At the r2SCAN meta-GGA level, Sr<sub>3</sub>Ge<sub>2</sub>Sb<sub>4</sub> in P2<sub>1</sub>/c, #14 shows a density of 4.98 g/cm³ and a cohesive energy of 3.36 eV/atom.
According to r2SCAN meta-GGA, Mn3ScN4 in I4/mmm has a density of 5.62 g/cm³, an energy above competing phases of 31 meV/atom, a cohesive energy of 5.06 eV/atom and a states at Fermi level of 0.23 per eV per atom.
At the r2SCAN+rVV10 level, Zr<sub>15</sub>Ag<sub>2</sub>Hg<sub>2</sub>Sb in R-3m, #166 shows a density of 8.21 g/cm³, an energy above competing phases of 61 meV/atom, a cohesive energy of 5.20 eV/atom and a states at Fermi level of 0.78 per eV per atom.
According to r2SCAN meta-GGA, Ti<sub>6</sub>TaPd<sub>9</sub> in Fmmm, #69 has a density of 9.47 g/cm³, an energy above competing phases of 21 meV/atom, a cohesive energy of 5.12 eV/atom and a states at Fermi level of 0.64 per eV per atom.
At the r2SCAN meta-GGA level, Th<sub>16</sub>Au<sub>17</sub>In<sub>15</sub> in I-43m, #217 shows a density of 11.17 g/cm³, an energy above competing phases of 18 meV/atom, a cohesive energy of 4.66 eV/atom and a states at Fermi level of 0.42 per eV per atom.
According to r2SCAN+U, Li<sub>2</sub>FeO<sub>2</sub> in C2/m, #12 has a density of 3.78 g/cm³ and an energy above competing phases of 66 meV/atom.
At the r2SCAN+rVV10 level, GdSI in Pmmn, #59 shows a density of 5.02 g/cm³, an energy above competing phases of 14 meV/atom and a cohesive energy of 4.97 eV/atom. Experiment gives GdSI (hexagonal, P-6) a density of 4.98 g/cm³ (X-ray density).
According to r2SCAN meta-GGA, Nb16N17 in I-4m2 has a density of 8.07 g/cm³, an energy above competing phases of 29 meV/atom, a cohesive energy of 6.88 eV/atom and a states at Fermi level of 0.17 per eV per atom.
According to r2SCAN+rVV10, Li<sub>5</sub>Nb<sub>4</sub>SbF<sub>30</sub> in P3, #143 has a density of 3.81 g/cm³, an energy above competing phases of 43 meV/atom and a cohesive energy of 4.82 eV/atom.
At the r2SCAN+rVV10 level, Ag<sub>7</sub>Hg<sub>4</sub>AlSn<sub>3</sub>TcTe<sub>8</sub>Se<sub>8</sub> in P1, #1 shows a density of 6.69 g/cm³ and a cohesive energy of 2.91 eV/atom.
According to r2SCAN meta-GGA, CrTiN<sub>2</sub> in I4<sub>1</sub>/amd, #141 has a density of 5.76 g/cm³, an energy above competing phases of 32 meV/atom, a cohesive energy of 5.81 eV/atom and a states at Fermi level of 0.25 per eV per atom.
According to r2SCAN meta-GGA, Ag<sub>3</sub>MgAu<sub>6</sub>Al<sub>2</sub>O<sub>6</sub> in Cm, #8 has a density of 11.54 g/cm³, an energy above competing phases of 70 meV/atom, a cohesive energy of 4.33 eV/atom and a states at Fermi level of 0.10 per eV per atom.
According to r2SCAN meta-GGA, Th3ZrO8 in Pm-3m has a density of 9.23 g/cm³, an energy above competing phases of 87 meV/atom and a cohesive energy of 7.85 eV/atom.
At the r2SCAN meta-GGA level, V<sub>4</sub>GaC<sub>3</sub> in P6<sub>3</sub>/mmc, #194 shows a density of 6.22 g/cm³, an energy above competing phases of 0 meV/atom, a cohesive energy of 6.15 eV/atom and a states at Fermi level of 0.36 per eV per atom.
At the r2SCAN+D4 level, Nb<sub>2</sub>S<sub>5</sub> in P321, #150 shows a density of 2.61 g/cm³ and an energy above competing phases of 375 meV/atom.
At the r2SCAN meta-GGA level, Hf<sub>7</sub>IO<sub>16</sub> in P1, #1 (nonmagnetic calculation) shows a density of 9.86 g/cm³ and a cohesive energy of 7.06 eV/atom.
At the DFT (PBEsol) level, Ta4Ni4In3Ga in P-43m shows a density of 11.34 g/cm³ and an energy above competing phases of 136 meV/atom.
At the DFT (PBEsol) level, NaBaB<sub>3</sub>O<sub>6</sub> in C222<sub>1</sub>, #20 shows a density of 3.32 g/cm³ and an energy above competing phases of 59 meV/atom.
At the r2SCAN meta-GGA level, GaSbO<sub>3</sub> in R-3, #148 shows a density of 5.10 g/cm³, an energy above competing phases of 14 meV/atom and a cohesive energy of 4.51 eV/atom.
At the r2SCAN meta-GGA level, Fe<sub>14</sub>Cu<sub>3</sub>Al<sub>10</sub>Si in Pmm2, #25 shows a density of 6.02 g/cm³, an energy above competing phases of 57 meV/atom, a cohesive energy of 4.38 eV/atom and a states at Fermi level of 0.43 per eV per atom.
At the r2SCAN meta-GGA level, PtGaAl in F-43m, #216 shows a density of 9.37 g/cm³, an energy above competing phases of 8 meV/atom, a cohesive energy of 4.84 eV/atom and a states at Fermi level of 0.36 per eV per atom.
According to r2SCAN meta-GGA, K<sub>2</sub>Cu<sub>2</sub>TiS<sub>4</sub> in P4<sub>2</sub>/mcm, #132 has a density of 3.22 g/cm³, an energy above competing phases of -66 meV/atom and a cohesive energy of 4.12 eV/atom.
According to r2SCAN+rVV10, LiTlMg<sub>2</sub>Zn<sub>4</sub>S<sub>8</sub> in P-4, #81 has a density of 3.84 g/cm³, an energy above competing phases of 25 meV/atom and a cohesive energy of 3.51 eV/atom.
According to r2SCAN meta-GGA, CsNb<sub>2</sub>Ir<sub>17</sub> in P-3m1, #164 has a density of 15.24 g/cm³, an energy above competing phases of 370 meV/atom, a cohesive energy of 6.64 eV/atom and a states at Fermi level of 1.01 per eV per atom.
At the r2SCAN+rVV10 level, CsY<sub>2</sub>CuTeSe<sub>3</sub> in Cmcm, #63 shows a density of 5.42 g/cm³, an energy above competing phases of 8 meV/atom and a cohesive energy of 4.71 eV/atom.
At the r2SCAN meta-GGA level, Ti<sub>4</sub>Ag<sub>2</sub>SiC<sub>2</sub> in P6<sub>3</sub>/mmc, #194 shows a density of 6.07 g/cm³, an energy above competing phases of 94 meV/atom, a cohesive energy of 5.56 eV/atom and a states at Fermi level of 0.39 per eV per atom.
According to r2SCAN+D4, ZnRhTe in P-3m1, #164 has a density of 8.63 g/cm³, an energy above competing phases of 169 meV/atom and a states at Fermi level of 0.40 per eV per atom.
At the r2SCAN meta-GGA level, Ge<sub>2</sub>S<sub>3</sub> in P-31m, #162 shows a density of 3.08 g/cm³, an energy above competing phases of 11 meV/atom and a cohesive energy of 3.67 eV/atom.
At the DFT-LDA level, MgPd in Pnma, #62 shows a density of 7.07 g/cm³, an energy above competing phases of 106 meV/atom and a states at Fermi level of 0.32 per eV per atom.
According to r2SCAN+rVV10, HgAl<sub>2</sub>GeAs<sub>4</sub> in Pmn2<sub>1</sub>, #31 has a density of 5.48 g/cm³ and a cohesive energy of 3.35 eV/atom.
According to r2SCAN meta-GGA, CdAl in P63/mmc has a density of 6.02 g/cm³, an energy above competing phases of 69 meV/atom, a cohesive energy of 2.26 eV/atom and a states at Fermi level of 0.28 per eV per atom.
According to r2SCAN meta-GGA, MnFe<sub>4</sub>Co<sub>2</sub>Al in Pmma, #51 has a density of 7.31 g/cm³, a cohesive energy of 4.54 eV/atom and a states at Fermi level of 0.378 per eV per atom.